First-principles data

Formula & System & Functional & Remark & Result \\
\hline
Al_Zr in a stack of (010)-oriented m-ZrO2 between (001)-oriented TiN electrodes & 2.4 Å from the electrode's outer plane at interface 1, at a site bonded to 1 N + 6 O, 9.2×10¹³ per cm² & r2SCAN meta-GGA & one site in one model & number of Bader electrons that the electrode gains from the defect -0.31; length of the Al atom's shortest bond, to O 1.82 Å; Bader charge of the Al atom 2.60 e \\
O vacancy in a stack of orthorhombic Hf0.5Zr0.5O2 between W(001) electrodes with 6.0 more O per nm² & 1.4 Å from the electrode's outer plane at interface 2, at a site bonded to 1 Hf + 2 W, 7.5×10¹³ per cm² & HSE06 hybrid DFT & one site in one model; the defect moves or rebonds away from this site; includes another atom's leaving its site & number of Bader electrons that the electrode gains from the defect 0.88 \\
La_Hf defect in a TiN(111)/orthorhombic Hf0.5Zr0.5O2/TiN(111) capacitor & 7.7 Å from the electrode's outer plane at interface 2, in the orthorhombic Hf0.5Zr0.5O2, at a site bonded to 7 O, 6.3×10¹³ per cm² & LAK & one site in one model & number of Bader electrons that the electrode gains from the defect 0.08; Bader charge of the La atom 2.18 e \\
Si on Hf's site in a stack of amorphous HfO2 and amorphous SiO2 between TiN(001) electrodes with 1.7 more O per nm² & 3.4 Å from the electrode's outer plane at interface 1 (with the amorphous HfO2), in the amorphous HfO2, at a site bonded to 1 N + 6 O, 8.6×10¹³ per cm² & LAK & one site in one model & number of Bader electrons that the electrode gains from the defect -0.02; Bader charge of the Si atom 3.33 e \\
F substituting for O in amorphous Al2O3 sandwiched between Ru(0001) electrodes & 8.2 Å from the electrode's outer plane at interface 1, in the amorphous Al2O3, at a site bonded to 3 Al, 10.5×10¹³ per cm² & LAK & one site in one model; includes another atom's leaving its site & number of Bader electrons that the electrode gains from the defect 0.69; Bader charge of the F atom -0.93 e \\
N on O's site in a stack of monoclinic HfO2(010) between TiN(001) electrodes with 3.7 more O per nm² & 2.1 Å from the electrode's outer plane at interface 1, at a site bonded to 2 Hf + 1 Ti, 9.4×10¹³ per cm² & r2SCAN meta-GGA & one site in one model & number of Bader electrons that the electrode gains from the defect -0.25; length of the N atom's shortest bond, to Ti 1.84 Å; Bader charge of the N atom -1.63 e \\
interstitial O in a stack of monoclinic HfO2(010) between Mo(110) electrodes with 5.6 more O per nm² & 3.8 Å from the electrode's outer plane at interface 1, in the monoclinic HfO2, 9.4×10¹³ per cm² & HSE06 hybrid DFT & one site in one model; the defect moves or rebonds away from this site & number of Bader electrons that the electrode gains from the defect -1.00; length of the O atom's shortest bond, to Hf 2.08 Å; Bader charge of the O atom -1.37 e \\
La_Si in the Ru(0001)/a-SiO2/Ru(0001) stack with 1.1 excess O per nm² & 2.8 Å from the electrode's outer plane at interface 1, at a site bonded to 4 O, 10.5×10¹³ per cm² & HSE06 hybrid DFT & one site in one model; includes another atom's leaving its site; run without spin & number of Bader electrons that the electrode gains from the defect -0.28; Bader charge of the La atom 2.17 e \\
O vacancy (V_O) in an MIM stack of amorphous Al2O3 with TaN(001) electrodes, 4.8 more O atoms/nm² & 3.7 Å from the electrode's outer plane at interface 2, in the amorphous Al2O3, at a site bonded to 3 Al, 8.0×10¹³ per cm² & r2SCAN meta-GGA & one site in one model & number of Bader electrons that the electrode gains from the defect 0.98; shortest distance across the vacancy, Al-Al 4.26 Å \\
Cl_O substitution in the W(110)/amorphous HfO2/W(110) sandwich containing 6.2 extra O per nm² & 1.6 Å from the electrode's outer plane at interface 1, at a site bonded to 1 Hf + 2 W, 8.8×10¹³ per cm² & DFT (PBEsol) & one site in one model & number of Bader electrons that the electrode gains from the defect 0.58; Bader charge of the Cl atom -0.67 e \\
interstitial N in a metal/insulator/metal stack of amorphous Al2O3 between Mo(110) electrodes, with 6.2 more O per nm² & 1.3 Å from the electrode's outer plane at interface 1, 8.9×10¹³ per cm² & r2SCAN meta-GGA & one site in one model; the defect moves or rebonds away from this site & number of Bader electrons that the electrode gains from the defect -1.19; length of the N atom's shortest bond, to Al 1.87 Å; Bader charge of the N atom -1.57 e \\
Al-for-Hf substitution in the TaN(001)/a-HfO2/TaN(001) stack & 8.9 Å from the electrode's outer plane at interface 2, in the amorphous HfO2, at a site bonded to 6 O, 8.0×10¹³ per cm² & HSE06 hybrid DFT & one site in one model; the defect moves or rebonds away from this site & number of Bader electrons that the electrode gains from the defect -0.03; length of the Al atom's shortest bond, to O 1.81 Å; Bader charge of the Al atom 2.58 e \\
interstitial H in a stack of amorphous SiO2 between Pt(111) electrodes & 1.7 Å from the electrode's outer plane at interface 1, 9.9×10¹³ per cm² & r2SCAN meta-GGA & one site in one model & number of Bader electrons that the electrode gains from the defect 0.02; length of the H atom's shortest bond, to Pt 1.54 Å; Bader charge of the H atom 0.03 e \\
H on O's site in a stack of monoclinic HfO2(001) between Ti3AlC(001) electrodes & 1.6 Å from the electrode's outer plane at interface 1, at a site bonded to 2 Hf + 1 Ti, 7.5×10¹³ per cm² & r2SCAN meta-GGA & one site in one model & number of Bader electrons that the electrode gains from the defect -0.13; length of the H atom's shortest bond, to Ti 1.81 Å; Bader charge of the H atom -0.78 e \\
H interstitial in a stack of amorphous Al2O3 between two TiN(001) electrodes with 5.2 more O per nm² & 2.5 Å from the electrode's outer plane at interface 1, 8.6×10¹³ per cm² & r2SCAN meta-GGA & one site in one model & number of Bader electrons that the electrode gains from the defect 0.34; length of the H atom's shortest bond, to O 1 Å; Bader charge of the H atom 0.62 e \\
F on O's site in a stack of amorphous Al2O3 between W(110) electrodes & 1.9 Å from the electrode's outer plane at interface 1, at a site bonded to 1 Al + 3 W, 8.8×10¹³ per cm² & DFT (PBEsol) & one site in one model & number of Bader electrons that the electrode gains from the defect 0.34; Bader charge of the F atom -0.85 e \\